1. reaction of the OH⁻ anion with Ga(OH)2(H2O)–AsH2 (model compound for GaAs) that cleaves the Ga–As linkage in water, 1 further explicit water, etchant at 1 mol/L, hydrolysis: PBE0-D3(BJ)/SMD//B3LYP-D4 (remark: this method missed its lab check; in ωB97M-V/SMD it lies below a neighboring minimum, so is no barrier from that side; includes the metal's uptake of water; the metal may hold too few waters; with so few waters the separated reactants lie too high, so the etchant seems too reactive) Gibbs free energy of the second transition state (H transfer) relative to the separated reactants at 25 °C 0.4 kJ mol⁻¹
2. Nb–O bond cleavage in NbO(OH)2-ONbO(OH)2 (a cluster model of Nb2O5) by HF in aqueous solution, 3 added explicit waters, c(etchant) = 1 mol/L, via initial addition of the new group to the metal: r²SCAN-D4/SMD//B3LYP-D4 (remark: this method missed its lab check; no saddle was found, so a constrained structure stands in for it; includes the metal's uptake of water; the metal may hold too few waters; forms with a further bridge, which can be much lower, were left out) Gibbs free energy of TS2 (Nb–O bond cleavage) relative to the separated reactants at 25 °C -10.2 kJ mol⁻¹
3. aqueous-phase HF attack that cleaves the Hf–O bond of the Hf-silicate model cluster HfF3-OSi(OH)3, 3 added explicit waters, c(etchant) = 1 mol/L, via initial addition of the new group to the metal: LC-ωPBE-D3(BJ)/SMD//B3LYP-D4 (remark: this method missed its lab check; in ωB97M-V/SMD it lies below a neighboring minimum, so is no barrier from that side; includes the metal's uptake of water; the metal may hold too few waters; forms with a further bridge, which can be much lower, were left out) Gibbs free energy of the second transition state (H transfer) relative to the separated reactants at 25 °C -39.7 kJ mol⁻¹, G_rel of the 3rd TS (H transfer, T = 25 °C, zero at separated reactants) -78.5 kJ mol⁻¹
4. aqueous cleavage of the B-N bond of B(OH)2-NHBH2 (a cluster model of boron nitride) by HF with H3O⁺, associative mechanism, 3 additional explicit waters, preformed etchant complex at 1 mol/L: ωB97M-V/C-PCM//B3LYP-D4 (remark: this method missed its lab check; in ωB97M-V/SMD it lies below a neighboring minimum, so is no barrier from that side) Gibbs free energy of the second transition state (H transfer) relative to the separated reactants at 25 °C 39.9 kJ mol⁻¹
5. reaction in which HF in water splits the Si–N bond of SiH-NH at one vertex of a Si4(NH)6 cage mimicking silicon nitride (all other vertices bearing H), associative pathway, 3 additional explicit waters, etchant concentration 1 mol/L: PBE0-D3(BJ)/SMD//B3LYP-D4 (remark: this method missed its lab check; in ωB97M-V/SMD it lies below a neighboring minimum, so is no barrier from that side) Gibbs free energy of TS2 (Si–N bond cleavage) relative to the separated reactants at 25 °C -50.7 kJ mol⁻¹
6. breaking of the Si-O bond in a cluster model of SiO2, Si(OSiH3)2F-OSiH3, by H3PO4 with H3O⁺ participation in the aqueous phase, associative mechanism, 3 additional explicit waters, preformed etchant complex at 1 mol/L: LC-ωPBE-D3(BJ)/SMD//B3LYP-D4 (remark: this method missed its lab check; in ωB97M-V/SMD it lies below a neighboring minimum, so is no barrier from that side) Gibbs free energy of the second transition state (H transfer) relative to the separated reactants at 25 °C 48.6 kJ mol⁻¹
7. oxidation of the Si-Si bond in the silicon cluster model SiH2(OH)-Si(SiH3)3 by H2O2 in aqueous solution, 3 extra explicit H2O, [etchant] = 1 M, multistep oxidation pathway: r²SCAN-D4/SMD//B3LYP-D4 (remark: this method missed its lab check; in ωB97M-V/SMD it lies below a neighboring minimum, so is no barrier from that side) G(TS2, 2 H transfers) − G(separated reactants) at 25 °C 51.5 kJ mol⁻¹
8. the aqueous cleavage of the In-P bond of In(OH)2(H2O)-PH2 (a cluster model of InP) by water, 3 further explicit waters, in pure water, hydrolysis: PBE0-D3(BJ)/SMD//B3LYP-D4 (remark: this method missed its lab check; no saddle was found, so a constrained structure stands in for it; includes the metal's uptake of water; the metal may hold too few waters) Gibbs free energy of TS2 (In–P bond cleavage) relative to the separated reactants at 25 °C 100.5 kJ mol⁻¹
9. cleavage of the Si–Ge bond by aqueous F⁻ in the SiH3-GeH3 cluster model of SiGe, associative pathway, 3 additional explicit waters, etchant concentration 1 mol/L: PBE0-D3(BJ)/SMD//B3LYP-D4 (remark: this method missed its lab check; no saddle was found, so a constrained structure stands in for it; in ωB97M-V/SMD it lies below a neighboring minimum, so is no barrier from that side) Gibbs free energy of TS2 (Si–Ge bond cleavage) relative to the separated reactants at 25 °C 67.1 kJ mol⁻¹
10. neutral Ga–P bond hydrolysis in Ga(OH)2(H2O)–PH2 (GaP cluster model) in water, +3 explicit H2O, pure H2O, hydrolysis: LC-ωPBE-D3(BJ)/SMD//B3LYP-D4 (remark: this method missed its lab check; in ωB97M-V/SMD it lies below a neighboring minimum, so is no barrier from that side; includes the metal's uptake of water; the metal may hold too few waters) Gibbs free energy of TS2 (Ga–P bond cleavage) relative to the separated reactants at 25 °C 4.0 kJ mol⁻¹
11. acid hydrolysis of the B-O bond in B(OH)2-OSi(OH)3 (a borosilicate glass cluster model) with H3O⁺ in aqueous solution, no further explicit waters, etchant at 1 mol/L, associative path: r²SCAN-D4/SMD//B3LYP-D4 (remark: this method missed its lab check; in ωB97M-V/SMD it lies below a neighboring minimum, so is no barrier from that side; with so few waters the separated reactants lie too high, so the etchant seems too reactive) Gibbs free energy of TS2 (B–O bond cleavage) relative to the separated reactants at 25 °C 50.0 kJ mol⁻¹
12. the aqueous cleavage of the Si-O bond of SiF3-OSi(NH2)3 (a cluster model of silicon oxynitride) by acid hydrolysis with H3O⁺, 3 further explicit waters, etchant at 1 mol/L, associative path: LC-ωPBE-D3(BJ)/SMD//B3LYP-D4 (remark: this method missed its lab check; in ωB97M-V/SMD it lies below a neighboring minimum, so is no barrier from that side) Gibbs free energy of the second transition state (H transfer) relative to the separated reactants at 25 °C -19.8 kJ mol⁻¹
13. the aqueous cleavage of the Si-Br bond of Si(SiH3)3-Br (a cluster model of silicon after a halogen's etch) by F⁻, 3 further explicit waters, etchant at 1 mol/L, associative path: LC-ωPBE-D3(BJ)/SMD//B3LYP-D4 (remark: this method missed its lab check; no saddle was found, so a constrained structure stands in for it) Gibbs free energy of TS2 (Si–Br bond cleavage) relative to the separated reactants at 25 °C 18.7 kJ mol⁻¹
14. aqueous cleavage of the Ge-Si bond of Ge(OSiH3)(SiH3)2-SiH3 (a cluster model of SiGe under its native oxide) by F⁻, associative pathway, 3 additional explicit waters, etchant concentration 1 mol/L: LC-ωPBE-D3(BJ)/SMD//B3LYP-D4 (remark: this method missed its lab check; in ωB97M-V/SMD it lies below a neighboring minimum, so is no barrier from that side) Gibbs energy of the second transition state relative to the separated reactants (Ge-O forms and Ge-Si breaks, 25 °C) 155.3 kJ/mol
15. aqueous-phase breaking of the Si-Br bond of SiH3-Br by the F⁻ ion, associative pathway, 3 additional explicit waters, etchant concentration 1 mol/L: LC-ωPBE-D3(BJ)/SMD//B3LYP-D4 (remark: this method missed its lab check; no saddle was found, so a constrained structure stands in for it) Gibbs free energy of TS2 (Si–Br bond cleavage) relative to the separated reactants at 25 °C -10.2 kJ mol⁻¹
16. Si–C bond cleavage by aqueous HF2⁻ in the low-k organosilicate cluster model SiF3-CH3, associative pathway, 2 additional explicit waters, etchant concentration 1 mol/L: ωB97M-V/C-PCM//B3LYP-D4 (remark: this method missed its lab check; in ωB97M-V/SMD it lies below a neighboring minimum, so is no barrier from that side) ΔG(TS2, Si–F formation + H transfer) vs. separated reactants at 25 °C 43.4 kJ mol⁻¹
17. the aqueous cleavage of the Ga-O bond of Ga(OH)2(H2O)-OSn(OH)3 (a cluster model of an oxide of In, Ga, Zn or Sn, such as IGZO or ITO) by HCl, 3 further explicit waters, etchant at 1 mol/L, its parts already together, a path on which the metal first binds the new group: ωB97M-V/SMD//B3LYP-D4 (remark: this method missed its lab check; the vibrations don't confirm a saddle; includes the metal's uptake of water; the metal may hold too few waters; forms with a further bridge, which can be much lower, were left out) Gibbs free energy of TS2 (Ga–O bond cleavage) relative to the separated reactants at 25 °C -83.2 kJ mol⁻¹
18. the aqueous cleavage of the Si-O bond of Si(CH=CH2)(OH)2-OSiH3 (a cluster model of a low-k film or a silane's monolayer) by acid hydrolysis with H3O⁺, 3 further explicit waters, etchant at 1 mol/L, associative path: ωB97M-V/SMD//B3LYP-D4 (remark: this method missed its lab check; a structure keeps a stray imaginary mode; probably too high, as the hydronium must stay beside the bond) free energy of the second transition state (Si–O bond breaking and hydrogen transfer) with respect to the isolated reactants at 25 °C 88.3 kJ mol⁻¹
19. H3PO4-aided aqueous reaction of water with the SiO2 model cluster Si(OH)3-OSiF3 that breaks the Si–O bond, associative pathway, 3 additional explicit waters, etchant concentration 1 mol/L: ωB97M-V/SMD//B3LYP-D4 (remark: this method missed its lab check; in ωB97M-V/SMD it lies below a neighboring minimum, so is no barrier from that side) Gibbs free energy of the second transition state (H transfer) relative to the separated reactants at 25 °C 58.5 kJ mol⁻¹
20. Si-O bond breaking by aqueous HF/H3PO4 etchant in the Si(OSiH3)2(CH3)-OSiH3 cluster model of low-k carbon-doped oxide, associative mechanism, 3 additional explicit waters, preformed etchant complex at 1 mol/L: ωB97M-V/SMD//B3LYP-D4 (remark: this method missed its lab check; in ωB97M-V/SMD it lies below a neighboring minimum, so is no barrier from that side) G(TS2, 2 H transfers) − G(separated reactants) at 25 °C 65.4 kJ mol⁻¹
21. aqueous cleavage of the Si-F bond of Si(OH)3-F by water (helped by NH4⁺), associative pathway, 3 additional explicit waters, etchant concentration 1 mol/L: r²SCAN-D4/SMD//B3LYP-D4 (remark: this method missed its lab check; in ωB97M-V/SMD it lies below a neighboring minimum, so is no barrier from that side) Gibbs free energy of the second transition state (H transfer) relative to the separated reactants at 25 °C 36.0 kJ mol⁻¹
22. cleavage of the Si–O bond in Si(OH)3-OH by aqueous HF, no further explicit waters, etchant at 1 mol/L, associative path: ωB97M-V/SMD//B3LYP-D4 (remark: this method missed its lab check; in ωB97M-V/SMD it lies below a neighboring minimum, so is no barrier from that side) Gibbs free energy of TS2 (Si–O bond cleavage) relative to the separated reactants at 25 °C 2.3 kJ mol⁻¹
23. rupture of the Si–O linkage of Si(OSiH3)2F-OSiH3 (a molecular model of SiO2) on attack by HF together with H3PO4 in water, associative mechanism, 3 additional explicit waters, preformed etchant complex at 1 mol/L: ωB97M-V/SMD//B3LYP-D4 (remark: this method missed its lab check; in ωB97M-V/SMD it lies below a neighboring minimum, so is no barrier from that side) Gibbs free energy of the second transition state (H transfer) relative to the separated reactants at 25 °C 46.4 kJ mol⁻¹
24. cleavage of the Si–O bond in Si(OH)2F-OH by aqueous HF, associative pathway, 3 additional explicit waters, etchant concentration 1 mol/L: ωB97M-V/SMD//B3LYP-D4 (remark: this method missed its lab check; in ωB97M-V/SMD it lies below a neighboring minimum, so is no barrier from that side) Gibbs free energy of the second transition state (H transfer) relative to the separated reactants at 25 °C 19.3 kJ mol⁻¹
25. the aqueous cleavage of the Si-O bond of Si(OSiH3)2F-OSiH3 (a cluster model of SiO2) by HF with acetic acid, 3 further explicit waters, etchant at 1 mol/L, its parts already together, associative path: LC-ωPBE-D3(BJ)/SMD//B3LYP-D4 (remark: this method missed its lab check; in ωB97M-V/SMD it lies below a neighboring minimum, so is no barrier from that side) Gibbs free energy of the second transition state (H transfer) relative to the separated reactants at 25 °C 36.3 kJ mol⁻¹, relative Gibbs energy of TS3 (Si-O scission, 25 °C, separated reactants = 0) 46.2 kJ mol⁻¹
26. Si(OH)3-OGe(OH)3 + HF + H3O⁺ reaction (aqueous, Si-O cleavage, SiGe oxide cluster model), associative mechanism, 3 additional explicit waters, preformed etchant complex at 1 mol/L: LC-ωPBE-D3(BJ)/SMD//B3LYP-D4 (remark: this method missed its lab check; in ωB97M-V/SMD it lies below a neighboring minimum, so is no barrier from that side) Gibbs free energy of the second transition state (H transfer) relative to the separated reactants at 25 °C 28.0 kJ mol⁻¹
27. Ga–As bond scission in Ga(OH)2(H2O)-AsH2, a molecular model of GaAs, via acidic hydrolysis with H3O⁺ in water, 1 further explicit water, etchant at 1 mol/L, hydrolysis: PBE0-D3(BJ)/SMD//B3LYP-D4 (remark: this method missed its lab check; the vibrations don't confirm a saddle; includes the metal's uptake of water; the metal may hold too few waters; with so few waters the separated reactants lie too high, so the etchant seems too reactive) Gibbs free energy of TS2 (Ga–As bond cleavage) relative to the separated reactants at 25 °C 14.4 kJ mol⁻¹
28. the aqueous cleavage of the Si-O bond of Si(OH)2(O⁻)-OSiH3 (a cluster model of SiO2 in an alkali) by acid hydrolysis with H3O⁺, 3 further explicit waters, etchant at 1 mol/L, associative path: DLPNO-CCSD(T)/CBS//B3LYP-D4 plus ωB97M-V/SMD solvation (remark: this method missed its lab check; in ωB97M-V/SMD it lies below a neighboring minimum, so is no barrier from that side) G(TS2, 2 H transfers) − G(separated reactants) at 25 °C 11.1 kJ mol⁻¹, Gibbs free energy of TS3 (Si-O bond cleavage and H transfer) relative to the separated reactants at 25 °C 7.0 kJ mol⁻¹
29. aqueous cleavage of the Si-O bond of Si(OH)-O at a bridgehead of the cage Si(OSiH2O)3SiH (a cluster model of SiO2) by HF, associative pathway, 3 additional explicit waters, etchant concentration 1 mol/L: ωB97M-V/SMD//B3LYP-D4 (remark: this method missed its lab check; in ωB97M-V/SMD it lies below a neighboring minimum, so is no barrier from that side) free energy of the second transition state (Si–O bond breaking and hydrogen transfer) with respect to the isolated reactants at 25 °C 45.2 kJ mol⁻¹
30. H3PO4-mediated hydrolytic B-O cleavage of B(OH)2-OSi(OH)3 (a cluster representing borosilicate glass) in water, associative pathway, 3 additional explicit waters, etchant concentration 1 mol/L: ωB97M-V/SMD//B3LYP-D4 (remark: this method missed its lab check; in ωB97M-V/SMD it lies below a neighboring minimum, so is no barrier from that side) G(TS2, 2 H transfers) − G(separated reactants) at 25 °C 53.7 kJ mol⁻¹, relative Gibbs energy of TS3 (B-O scission, 25 °C, separated reactants = 0) 55.3 kJ mol⁻¹
31. aqueous cleavage of the Si-O bond of Si(OH)2-O in the ring Si(OH)2O(Si(OH)2O) (a cluster model of strained SiO2) by HF, associative pathway, 3 additional explicit waters, etchant concentration 1 mol/L: DLPNO-CCSD(T)/CBS//B3LYP-D4 plus ωB97M-V/SMD solvation (remark: this method missed its lab check; in ωB97M-V/SMD it lies below a neighboring minimum, so is no barrier from that side) free energy of the second transition state (Si–O bond breaking and hydrogen transfer) with respect to the isolated reactants at 25 °C -24.3 kJ mol⁻¹
32. aqueous cleavage of the Si-N bond of Si(OH)3-N(SiH3)2 (a cluster model of silicon nitride) by water (helped by NH4⁺), associative pathway, 3 additional explicit waters, etchant concentration 1 mol/L: ωB97M-V/C-PCM//B3LYP-D4 (remark: this method missed its lab check; in ωB97M-V/SMD it lies below a neighboring minimum, so is no barrier from that side) Gibbs free energy of TS2 (Si–N bond cleavage with 2 H transfers) relative to the separated reactants at 25 °C 92.7 kJ mol⁻¹